Calculated properties

CaSr5GeO8 (space group #71) by vdW-DF (remark: doubtful) => hole eff. mass (directional harmonic avg.) 1.281 mₑ
LiZnP (space group P63mc) by optPBE-vdW => hole eff. mass (directional harmonic avg.) 0.230 mₑ
PdTl2Cl3Br (space group #38) by GGA-PBEsol => hole eff. mass (directional harmonic avg.) 0.502 mₑ, Hill-averaged shear modulus G_H 8.22 GPa, VRH-averaged elastic modulus E 21.23 GPa, ν_H 0.291, longitudinal sound speed in the polycrystalline material 2.255 km s⁻¹
Ba2MgS2Br2 (space group I4/mmm) by GLLB-SC => hole eff. mass (directional harmonic avg.) 0.889 mₑ
ordered Na0.6Li0.4I (space group #44) by GGA-PBEsol (remark: doubtful) => hole eff. mass (directional harmonic avg.) 0.965 mₑ
LaBa2SbO6 (space group #12) by GGA-PBEsol (remark: doubtful) => hole eff. mass (directional harmonic avg.) 8.459 mₑ
Zn2SnTl2Te4 (space group #12) by PBEsol+U (remark: doubtful: the gap is so narrow that the bands may be inverted) => hole eff. mass (directional harmonic avg.) 0.286 mₑ
IrAuS2 (space group #166) by GGA-PBEsol => hole eff. mass (directional harmonic avg.) 0.587 mₑ, Hill-averaged shear modulus G_H 38.83 GPa, VRH-averaged elastic modulus E 106.3 GPa, stiffness matrix element C11 176.1 GPa, stiffness matrix element C12 78.29 GPa
SrPbBa2O4 (space group #65) by MS0 => hole eff. mass (directional harmonic avg.) 0.836 mₑ
CdLiCsTeSe (space group #20) by LDA => hole eff. mass (directional harmonic avg.) 0.386 mₑ, highest Gamma-point phonon wavenumber of the calculated cell 341.2 cm^-1
PbSr4O5 (space group #79) by GGA-PBEsol (remark: doubtful) => hole eff. mass (directional harmonic avg.) 0.726 mₑ
Tl3TeCl (space group #12) by r²SCAN => hole eff. mass (directional harmonic avg.) 0.875 mₑ